crystal & symmetry & case & functional & remark & result \\
\hline
CrPt & P4/mmm & - & GGA-PBEsol & not the ground state & cell length a 2.631 Å; cell parameter along the c axis 3.805 Å \\
BaBi$_2$Mg$_2$ & I4/mmm & (101) face, 8.8 Å film & HISS & - & calculated band-gap energy 1.39 eV \\
RhIn6 & P4/mmm & neutral In vacancy (site 1 of 3), 28-atom cell, Rh-rich & HSE & doubtful: it includes the strain energy of another functional's geometry & energy of formation -0.13 eV \\
AgCdCsTe$_2$ & I$\bar{4}$m2 & substitutional aluminum impurity at the cadmium site, 1 in 5 & GGA-PBEsol & - & substitutional energy 0.91 eV \\
Ti3CN2 & P4/nmm & neutral Ti vacancy (next to 6 N), 48-atom cell, from the pure elements & optB88-vdW & doubtful: it includes the strain energy of another functional's geometry & energy of formation 3.69 eV \\
Ag$_3$Cu$_2$La$_2$ & C2/m & substitutional gold impurity at the silver site (11-fold site), 1 in 12 & rVV10 & - & DOS near E$_F$ (about ±0.4 eV) 0.626 states/eV per atom \\
FrLuS$_2$ & R$\bar{3}$m & (11$\bar{2}$0) face, 9.9 Å film & LDA & - & VBM depth below vacuum 4.08 eV \\
RuSe2 & C2/m & sheet, 1 layer & rMS-RPBEl & - & E$_{vac}$ − E$_{CBM}$ 4.05 eV \\
CdPb$_5$S$_6$ & P$\bar{3}$m1 & - & MS-PBEl & - & directionally averaged hole effective mass (harmonic mean) 0.224 m_e \\
As$_4$Cd$_2$Ge & Pnma & substitutional manganese impurity at the cadmium site, 1 in 8 & HSE & doubtful: it includes the strain energy of another functional's geometry & substitutional energy -0.34 eV \\
Ag$_3$CuSe$_6$Si$_2$ & P1 & - & PET-OMat-S (machine-learned potential) & - & Hill-averaged shear modulus G$_H$ 15.16 GPa; aggregate Young's modulus Y (VRH) 41.24 GPa; ω$_{max}$(Γ) of the simulation cell 423.6 cm-1; E$_{mix}$ (ref. Cu$_2$SiSe$_3$ and Ag$_2$SiSe$_3$, both Cm) 6.985 meV/atom; ν (Hill average) 0.360; longitudinal sound velocity v$_l$ (polycrystalline) 3.654 km/s \\
GaRhSe$_3$ & - & neutral rhodium vacancy in a sheet, 20-atom cell & HSE & doubtful: the run may have ended in a false, metastable or unconverged electronic or spin state & E$_{vac}$ − E$_{CBM}$ 5.60 eV \\
ordered PbSe$_{0.4}$Te$_{0.6}$ & Immm & (100) face, 4.4 Å film & GGA-PBEsol & doubtful: the cells may differ in a second way, such as a distortion that only some of them made, so their differences needn't come from the stated change & E$_{vac}$ − E$_{CBM}$ 3.57 eV \\
MoNbSeTe$_3$ & P3m1 & - & r²SCAN & - & DOS near E$_F$ (about ±0.4 eV) 0.337 states/eV per atom; spin polarisation near the Fermi level -20.95 %; highest spin moment of any atom 0.581 μB \\
LaAgCuGe2 & I-4m2 & neutral La interstitial, 25-atom cell & r²SCAN & - & maximum host-atom displacement 2.718 Å \\
Al$_4$O$_{10}$SiZr & Amm2 & - & HSE & doubtful & electron effective mass m* 2.11 m_e \\
Ge$_2$PtSe$_2$Te$_2$ & C2/m & 2D slab, 3 layers & rVV10 & - & cleaving energy 0.46 J/m2 \\
Mn$_3$O$_6$W & R3 & substitutional gold impurity at the manganese site (site 2 of 3), 1 in 12 & r2SCAN+rVV10 & - & net spin magnetisation per cell 16 μB; highest spin moment of any atom 4.285 μB \\
Ag3AsO4 & P-43n & Ti substituting for As, 1 in 4 & MS-PBEl & - & substitutional energy -3.80 eV \\
AgAlGaPt$_3$ & Pmc2$_1$ & - & HISS+SOC & - & DOS near E$_F$ (about ±0.4 eV) 0.247 states/eV per atom \\
TiSn2O6 & P42/mnm & F substituting for O (site 2 of 2), 1 in 24 & HSE & - & substitutional energy -0.16 eV \\
Ga$_2$NiSc$_6$ & P$\bar{6}$2m & neutral nickel-on-scandium antisite defect (13-fold site), 27-atom cell & r²SCAN & doubtful & DOS near E$_F$ (about ±0.4 eV) 0.777 states/eV per atom; spin polarisation near the Fermi level 31.00 %; net spin magnetisation per cell 6.917 μB; highest spin moment of any atom 0.390 μB \\
AuMg$_4$Zn$_3$ & R$\bar{3}$m & - & PET-MAD-S 1.6 (machine-learned potential) & - & lowest optical-branch frequency at the BZ center (negative for an imaginary mode) 53.10 cm-1 \\
Ag$_2$Al$_4$CuIr & P3m1 & - & vdW-DF-C09 & - & DOS near E$_F$ (about ±0.4 eV) 0.246 states/eV per atom \\